CrAg5 [Cmmm] by AM05 → total magnetic moment per atom 0.72 μ_B/atom
CrP4 [Immm] by optB88-vdW → total magnetic moment per atom 0.32 μ_B/atom
HfTi2Cu3 [P-3m1] by MS-B86bl → total magnetic moment per atom 0.47 μ_B/atom
MnBa2TeO6 [Fm-3m], (001)-plane biaxial strain: +1.5%, cell clamped out of plane by hybrid DFT (HSE06) (remark: not the ground state) → total magnetic moment per atom 0.50 μ_B/atom